Formula & Case & Theory & Remark & Result \\
\hline
gaseous WO2Cl2 & - & PBE0-D3(BJ) & - & d_W-O (central atom-ligand bond) 1.687 Å; d_W-Cl (central atom-ligand bond) 2.245 Å; IAO atomic charge at the W center 1.67 e; Q_Bader of the central W 2.70 e \\
gas-phase reaction WF6 + HOSiH2OSiH2OH → W(OSiH2OSiH2OH)F5 + HF & second reactant: a molecular model of a pair of neighbouring silanols; surface modeled: silica & ωB97X-D3(BJ) & - & W-O distance (new bond, first product) 1.82 Å; W-O Mayer BO (bond formed, product 1) 1.29; q_W (Hirshfeld, product 1) 0.97 e; H-F distance (new bond, second product) 0.93 Å; H–F Mayer bond order in the second product (new bond) 0.97 \\
gaseous WO2HBr & - & PBE0-D3(BJ) & - & d_W-O (central atom-ligand bond) 1.686 Å; d_W-H (central atom-ligand bond) 1.709 Å; d_W-Br (central atom-ligand bond) 2.396 Å; IAO atomic charge at the W center 1.57 e; Q_Bader of the central W 2.53 e \\
the transition state in the aqueous cleavage of the W-O bond of WO2(OH)-OWO2OH (a cluster model of WO3) by OH⁻ & no further explicit waters, etchant at 1 mol/L, hydrolysis; at this point: W-O breaks & B3LYP-D4/C-PCM & - & W–O_LG distance (LG: leaving group) 2.927 Å; magnitude of the unstable-mode frequency 63 cm-1 \\
the second transition state in the aqueous cleavage of the W-O bond of WO2(OH)-OWO2OH (a cluster model of WO3) by F⁻ & 3 further explicit waters, etchant at 1 mol/L, a path on which the metal first binds the new group; at this point: H transfer & B3LYP-D4/C-PCM & - & W–O_LG distance (LG: leaving group) 2.238 Å; magnitude of the unstable-mode frequency 711 cm-1 \\
gaseous WO2 & name: tungsten dioxide & ωB97X-D3(BJ) & - & centre-to-ligand W–O distance 1.682 Å; angle subtended at W by two O atoms 107 degrees \\
gaseous W(OH) & name: hydroxotungsten & ωB97X-D3(BJ) & a ground state's spin is unsure & R_W–O 1.842 Å \\
gaseous WO2H⁺ & singlet, cation of: hydridodioxotungsten & ωB97X-D3(BJ) & - & centre-to-ligand W–O distance 1.659 Å; R_W–H 1.686 Å; θ(H–W–O) 96 degrees; angle subtended at W by two O atoms 103 degrees \\
gaseous WOI⁺ & triplet, cation of: iodooxotungsten & ωB97X-D3(BJ) & - & R_W–O 1.643 Å; R_W–I 2.499 Å; θ(I–W–O) 110 degrees \\
gaseous WO2I2 & name: diiododioxotungsten & ωB97X-D3(BJ) & - & centre-to-ligand W–O distance 1.688 Å; centre-to-ligand W–I distance 2.577 Å; angle subtended at W by two I atoms 113 degrees; θ(I–W–O) 109 degrees; angle subtended at W by two O atoms 107 degrees \\
second intermediate in the aqueous cleavage of the W-O bond of WO2(OH)-OWO2OH (a cluster model of WO3) by Cl⁻ & 3 further explicit waters, etchant at 1 mol/L, a path on which the metal first binds the new group; at this point: with the bond whole and a new group other than water on the metal & B3LYP-D4/C-PCM & - & W–O_LG distance (LG: leaving group) 2.356 Å; new W–Cl bond length 2.441 Å; entering group–reaction centre–leaving group bond angle 79 degrees \\
gaseous WOCl4(NHMe2)⁺ & doublet, in loosely held pieces, cation of: tetrachloro(dimethylamine)oxotungsten & ωB97X-D3(BJ) & - & R_W–O 1.656 Å; W-Cl distance (min.) 2.236 Å; R_W–N 4.574 Å \\
gaseous WOCl4(AsH3)⁻ & doublet, anion of: (arsine)tetrachlorooxotungsten & ωB97X-D3(BJ) & - & R_W–O 1.678 Å; centre-to-ligand W–Cl distance 2.378 Å; R_W–As 2.890 Å; smallest angle subtended at tungsten by its arsenic and chlorine neighbours 75 degrees; ∠(As–W–Cl)_max 81 degrees; θ(As–W–O) 177 degrees \\
gaseous W(O)Me2⁻ & doublet, anion of: dimethyloxotungsten & ωB97X-D3(BJ) & - & R_W–O 1.708 Å; centre-to-ligand W–C distance 2.165 Å; angle subtended at W by two C atoms 124 degrees; θ(C–W–O) 118 degrees \\
gaseous WO(NEtMe)4 & - & PBE0-D3(BJ) & - & d_W-O (central atom-ligand bond) 1.707 Å; d_W-N (central atom-ligand bond) 1.991 Å; IAO atomic charge at the W center 1.70 e; Q_Bader of the central W 2.76 e \\
gaseous W(O)H2 & name: dihydridooxotungsten & ωB97X-D3(BJ) & - & R_W–O 1.672 Å; centre-to-ligand W–H distance 1.754 Å; angle subtended at W by two H atoms 127 degrees; θ(H–W–O) 117 degrees \\
gaseous WOCl4(py) & py: pyridine & PBE0-D3(BJ) & - & d_W-O (central atom-ligand bond) 1.671 Å; d_W-Cl (central atom-ligand bond) 2.306 Å; d_W-N (central atom-ligand bond) 2.463 Å; IAO atomic charge at the W center 1.54 e; Q_Bader of the central W 2.73 e \\
gaseous WO2S⁺ & doublet, cation of: dioxosulfidotungsten & ωB97X-D3(BJ) & - & centre-to-ligand W–O distance 1.673 Å; R_W–S 2.243 Å; angle subtended at W by two O atoms 107 degrees; θ(O–W–S) 103 degrees \\
second transition state in the aqueous cleavage of the W-O bond of WO2(OH)-OWO2OH (a cluster model of WO3) by two HF & 3 further explicit waters, etchant at 1 mol/L, its parts already together, a path on which the metal first binds the new group; at this point: 3 H transfers & B3LYP-D4/C-PCM & - & W–O_LG distance (LG: leaving group) 2.246 Å; magnitude of the unstable-mode frequency 431 cm-1 \\
gaseous W(O)H2⁺ & doublet, cation of: dihydridooxotungsten & ωB97X-D3(BJ) & - & R_W–O 1.631 Å; centre-to-ligand W–H distance 1.676 Å; angle subtended at W by two H atoms 103 degrees; θ(H–W–O) 97 degrees \\
gaseous WOCl4(C2H4)⁺ & doublet, rearranged, cation of: tetrachloro(ethylene)oxotungsten & ωB97X-D3(BJ) & - & R_W–O 1.659 Å; W-Cl distance (min.) 2.205 Å; W-C distance (min.) 3.688 Å \\
gaseous WO2Cl⁻ & singlet, anion of: chlorodioxotungsten & ωB97X-D3(BJ) & - & centre-to-ligand W–O distance 1.725 Å; R_W–Cl 2.332 Å; θ(Cl–W–O) 123 degrees; angle subtended at W by two O atoms 114 degrees \\
first intermediate species in the mechanism by which HF2⁻ splits the W–O linkage of WO2(OH)–OWO2OH (a molecular cluster model of WO3) in water & 3 further explicit waters, etchant at 1 mol/L, a path on which the metal first binds the new group; at this point: with the bond whole and a new group other than water on the metal & B3LYP-D4/C-PCM & - & W–O_LG distance (LG: leaving group) 1.928 Å; new W–F bond length 1.954 Å; entering group–reaction centre–leaving group bond angle 161 degrees \\
gas-phase protolysis WH2Cp2 + HCOOH → WH(HCOO)Cp2 + H2 & - & ωB97X-D3(BJ) & - & W-O distance (new bond, first product) 2.11 Å; W-O Mayer BO (bond formed, product 1) 0.71; q_W (Hirshfeld, product 1) 0.33 e; H–H bond distance (new bond, second product) 0.76 Å; Mayer bond index for the second product's new H-H bond 1.00 \\